Computed values

- Ca2NiRh4B4 [Fmmm], (133) surface, no spin: r2SCAN surface formation energy 1.88 J m⁻²
- LuMoO4(010) slab [C2/c, No. 15]: r2SCAN surface formation energy 0.85 J m⁻²
- La3Mg7Tl4(012) slab [Immm, No. 71]: r2SCAN surface formation energy 0.78 J m⁻²
- CaCu5-type Ni5Y(21-31) slab: r2SCAN surface formation energy 2.15 J m⁻²
- In2BiAs [I-42d], (102) surface: r²SCAN+rVV10 surface formation energy 0.53 J m⁻²
- AlY(221) slab [Pm-3m, No. 221]: r2SCAN (remark: perhaps lowered by a distortion) surface formation energy 1.26 J m⁻²
- AgF8LaSr2(111) slab [I4/mmm, No. 139]: r2SCAN surface formation energy 0.55 J m⁻²
- AlCNbTi(20-21) slab [P6_3mc, No. 186]: r2SCAN surface formation energy 2.28 J m⁻²
- Ga3N3OZn(010) slab [P1, No. 1]: r2SCAN surface formation energy 1.43 J m⁻²
- Cu4S3Te(100) slab [Pmn2_1, No. 31]: r2SCAN surface formation energy 0.43 J m⁻²
- MnNiO7P2(31-1) slab [C2, No. 5]: r²SCAN+U surface formation energy 0.87 J m⁻²
- CuIrLa2(10-1) slab [P2_1/m, No. 11]: r2SCAN surface formation energy 0.84 J m⁻²
- LuPtSi [Pnma], (210) surface: r2SCAN surface formation energy 1.61 J m⁻²
- BeGa2Te4(100) slab [I-4, No. 82]: r2SCAN surface formation energy 0.42 J m⁻²
- W3Ge4 [I4/mmm], (110) surface: r2SCAN surface formation energy 1.78 J m⁻²
- Mo2O6V(211) slab [P4_2/mnm, No. 136]: r2SCAN surface formation energy 1.24 J m⁻²
- barium bismuth tantalate (BaBi2Ta2O9) [I4/mmm, No. 139], (105) slab, alternative termination: r2SCAN surface formation energy 1.20 J m⁻²
- GaAlN2 [Pna21], (100) surface: r2SCAN surface formation energy 2.14 J m⁻²
- Bi6IrO12(0001) slab [R-3, No. 148]: PBEsol (remark: perhaps lowered by a distortion) surface formation energy 0.45 J m⁻²
- Ga6La4O15(210) slab [Ima2, No. 46]: r2SCAN surface formation energy 1.25 J m⁻²
- As2BBaKO8(010) slab [Cc, No. 9]: r2SCAN surface formation energy 0.64 J m⁻²
- NaGaTe2 [I4/mcm], (110) surface: r2SCAN surface formation energy 0.17 J m⁻²
- Nb6Sn6Y(10-10) slab [P6/mmm, No. 191]: r2SCAN surface formation energy 1.67 J m⁻²
- Mn2O5Sr2(110) slab [Pbam, No. 55]: r2SCAN surface formation energy 1.27 J m⁻²